VW2Si6 (110) [No. 71], 8.8 Å thick film
functional: WC
remark: doubtful: it includes the strain energy of another functional's geometry
surface energy: 2.45 J/m2

Al2AsSb [R3m]
functional: LDA
calculated widest gap near the Fermi level: 0.319 eV
calculated gap between filled and empty levels: 0.319 eV

Na2Ag2STe [No. 99]
functional: PET-MAD-S 1.6 (machine-learned potential)
volume: 22.7 Å³/atom

cubic aluminium phosphide
functional: AM05
volume: 20.6 Å³/atom